{"compound": "bare MgO(100) surface", "system": "reaction Mg* + 2 HCl(g) + 2 N2H4(g) → Mg vacancy holding 2 H + MgCl2(N2H4)2(g) at a top Mg atom (originally bonded to 5 O), cell area 1.41 nm²", "method": "HSE06-D3(BJ)//r2SCAN+rVV10", "remark": "not checked against measurements", "overall reaction energy per atom removed [eV]": -1.38}
{"compound": "clean AlAs(110)", "system": "neutral P atom on As's site, 1.36 nm² cell", "method": "ωB97M-V//r2SCAN+rVV10", "remark": "r2SCAN+rVV10 missed its lab check", "segregation energy from the sixth atomic layer to the top atomic layer (negative if favourable) [eV]": 0.15, "segregation energy from the sixth atomic layer to the second atomic layer (negative if favourable) [eV]": -0.01, "segregation energy from the sixth atomic layer to the third atomic layer (negative if favourable) [eV]": 0.03, "segregation energy from the sixth atomic layer to the fourth atomic layer (negative if favourable) [eV]": 0.00}
{"compound": "Rh(EtCp)(cod) adsorbed on Rh(111) precovered with 5.7 NH per nm²", "system": "1.57 nm² cell, cod: 1,5-cyclooctadiene", "method": "RPBE//rev-vdW-DF2", "remark": "the same calculation in rev-vdW-DF2 missed its lab check on clean surfaces", "adsorption energy (negative if bound) [eV]": 0.47}
{"compound": "amorphous In-Ga-Zn-O (In:Ga:Zn = 1:4:1)", "system": "O atom (bonded to 2 In, 1 Ga and 1 Zn at 1.91 to 2.24 Å), pristine, quenched model 7", "method": "LAK on r2SCAN geometries", "remark": "such values missed their lab check; a learned potential made the glass", "quadrupole coupling C_Q of ¹⁷O [MHz]": -2.34}
{"compound": "a-SiO2 on a-InGaZnO4 (model 2)", "system": "Ga atom (bonded to 3 O at 1.78 to 1.83 Å and 1 Cl at 2.26 Å; bonded to the added Cl; 6.3 Å into the amorphous InGaZnO4 from the interface) at an O vacancy with added Cl (charge +1; 6.4 Å into the amorphous InGaZnO4 from the interface) in a stack", "method": "PBEsol ΔSCF on HSE06 geometries", "remark": "atoms' shifts narrowly missed their lab check; one small model of the interface; includes a wider rearrangement of the stack", "core-level Ga 2p binding-energy shift (relative to the mean line inside the amorphous InGaZnO4 without the defect) [eV]": 0.22, "initial-state part of the Ga 2p shift (relative to the mean line inside the amorphous InGaZnO4 without the defect) [eV]": 0.43, "final-state (screening) part of the Ga 2p shift (relative to the mean line inside the amorphous InGaZnO4 without the defect) [eV]": -0.21}
{"compound": "ZrSi2", "space_group": "Cmcm, #63", "system": "boron diffusing interstitially, B replacing Si at rest, the Si atom expelled, D along [010] (slowest direction)", "method": "RPBE + harmonic transition-state theory on rescaled r2SCAN geometries and vibrations", "remark": "not checked against measurements; one saddle of the network is mostly a move of host atoms, with an assumed prefactor; an unconverged hop may be higher; most of the impurity would be trapped at vacancies, so a measured diffusivity would be lower", "log10 of the diffusivity in m²/s (100 °C)": -21.0, "log10 of the diffusivity in m²/s (400 °C)": -14.3, "log10 of the diffusivity in m²/s (800 °C)": -11.3, "activation energy of diffusion (Arrhenius slope at 400 °C) [eV]": 1.09, "log10 of the diffusion prefactor D0 in m²/s (400 °C)": -6.1}
{"compound": "OH⁻-induced Si–C bond scission in Si(OH)3–CH3 (low-k OSG cluster model) in aqueous solution", "system": "4 additional explicit H₂O, etchant at 1 mol L⁻¹, associative reaction path", "method": "PBE0-D3(BJ)/SMD//B3LYP-D4", "remark": "this method missed its lab check; B3LYP-D4 and ωB97M-V disagree, so the saddle may be misplaced", "Gibbs energy barrier at 25 °C (largest rise from the reactants or any minimum reached first) [kJ/mol]": 137.9, "log10 of the Eyring rate per bond in s⁻¹ (25 °C, 1 mol/L of etchant)": -11.4}
{"compound": "reaction TiCpCl3* + SiH3* → TiCpCl2* + SiH3Cl* on Si-terminated C49-TiSi2(021) (axes a < c < b)", "method": "r2SCAN+rVV10//rev-vdW-DF2", "remark": "the same calculation in rev-vdW-DF2 missed its lab check; an adsorbed state has a lower form, perhaps behind a barrier; a lower minimum lies just before the saddle; only an estimate, as no saddle converged", "activation barrier from the separately adsorbed reactants [eV]": 1.44}
{"compound": "5-atom Sb cluster on hydroxylated α-Al2O3(0001), with 15.3 bridging OH per nm²", "system": "lowest-energy 3D or upright configuration", "method": "r2SCAN+rVV10", "shortest Sb-Sb distance within the cluster [Å]": 2.83, "shortest distance to a surface H atom [Å]": 2.91, "net Bader charge on the cluster [e]": 0.07, "net Hirshfeld spin moment on the cluster [μB]": 1.0, "adhesion energy against the free cluster frozen in this shape (positive if bound) [eV]": 0.79}
{"compound": "amorphous In-Ga-Zn-O (In:Ga:Zn = 3:2:1)", "system": "In atom (bonded to 5 O; to 6 O without the defect; 2.21 Å from the defect) at an O vacancy (charge +2; the missing O was bonded to 1 In and 2 Ga; nearest metals In at 2.2 Å, Ga at 2.4 Å, Ga at 3.2 Å, In at 3.7 Å and Ga at 3.8 Å)", "method": "r2SCAN", "remark": "such values missed their lab check, which had only other elements; a learned potential made the glass", "quadrupole coupling C_Q of ¹¹⁵In [MHz]": 332, "field-gradient asymmetry η": 0.63}
{"compound": "clean Si-Co-Si trilayer-terminated CoSi2(111)", "system": "surface Si atom (bonded to 3 Co and 2 Si, and to Cl of the adsorbate; 0.1 Å below the adsorbate-free surface's top heavy atom; one of 2 alike) beside intact adsorbed WOCl4, 0.91 nm⁻² coverage", "method": "PBEsol ΔSCF on r2SCAN+rVV10 geometries", "remark": "its lab check passed, but had no case like this; partly dissociated, with a bond stretched by over 18%; at best metastable, as a reacted form is lower", "core-level Si 2p3/2 binding energy (from the Fermi level, calibrated to one measured line) [eV]": 99.56, "core-level Si 2p3/2 binding-energy shift (relative to the substrate's own line) [eV]": -0.01}
{"compound": "Ru(0001) (clean)", "system": "band of the symmetric Ru-C stretch of CH2 bonded to C and two Ru (one mode per cell) at the reacting site after the step Et* → CH2=CH2* + H* (earlier: Et is adsorbed alone), simulation cell of 1.0 nm²", "method": "rev-vdW-DF2", "remark": "such values missed their lab check in r2SCAN+rVV10; the product may have lower forms", "harmonic wavenumber [cm-1]": 373}
{"compound": "InGaZnO4 (amorphous, surface OH: 6.9 nm⁻²)", "system": "band of the O-H stretch of weakly hydrogen-bonded OH bonded to two Zn (the higher in wavenumber of 2 such; one mode per cell) at the reacting site before the step O-MoO2Cl* + H2O → O-MoO2(OH)* + HCl (earlier: MoO2Cl2 binds at O-H and loses Cl as HCl), simulation cell of 1.2 nm²", "method": "rev-vdW-DF2", "remark": "such values missed their lab check in r2SCAN+rVV10; one small patch, and a learned potential made the glass", "harmonic wavenumber [cm-1]": 3599}
{"compound": "C interstitial near the amorphous Al2O3/amorphous InGa3Zn2O8 interface", "system": "0.8 Å into the amorphous InGa3Zn2O8 from interface 2, bonded to 1 Ga + 2 O at charge +2, bonded to 1 Ga + 1 In + 1 O at charge 0", "method": "r2SCAN", "remark": "one site in one model; one charge is only metastable; the glass itself may hold the carrier; includes a wider rearrangement of the stack; the same calculation in HSE06 missed its lab check", "transition level above valence band of amorphous InGa3Zn2O8 (+2/0) [eV]": 2.56}
{"compound": "monoclinic HfO2", "space_group": "P21/c", "system": "In on Hf's site next to Lu on Hf's site, net spin 0 μB at charge 0 and 1 μB at charge -1", "method": "DD-r2SCAN", "remark": "one charge is never the lowest (negative U); from an extrapolated curve; such values missed their lab check", "relaxation energy (charge 0, from the geometry of charge -1) [eV]": 2.77}
{"compound": "tetragonal (P42/nmc) ZrO2 supercell with 12.5 Al atoms per 100 cation sites and 3.12 compensating vacancies per 100 O sites, with the dopants filling consecutive cation planes stacked along [001] of the polar phase", "system": "fully relaxed Zr28Al4O62 supercell", "method": "r2SCAN+rVV10", "effective coordination number of Al": 4.1, "mean bond length of Al [Å]": 1.808, "effective coordination number of Zr": 6.6, "mean bond length of Zr [Å]": 2.147, "effective coordination number of O": 3.0, "mean bond length of O [Å]": 2.082}